Q: What does DFT-HSE06 give for In4Hf2PbO12 (P1)?
A: The calculated smallest direct gap is 2.982 eV.

Task: estimate the TASK result for TlF (Pbcm).
Answer: calculated smallest direct gap 4.616 eV

Task: estimate the DFT-HSE06 result for AlGa2As2P (P3m1).
Answer: calculated smallest direct gap 1.601 eV and hole mass (harmonic mean over directions) 0.240 m_e

Q: What does DFT-PBEsol give for CdPb4S3Se2 (I4/mmm) (on the lattice of MgPb4S3Se2)?
A: The calculated smallest direct gap is 0.622 eV.